Calculated properties

As1 Ca1 P1 Sr1 Zn1 [Cmc2_1], neutral zinc on the phosphorus site, 30-atom simulation cell by BEEF-vdW (remark: doubtful: the result may have an error that comes from the set-up or the analysis) → highest spin magnetic moment among all atomic sites 0.115 μ_B
Ge1 I4 Pb1 [C2/m], atomically thin sheet, number of layers: 2 by DFT-LDA → calculated energy band gap 2.09 eV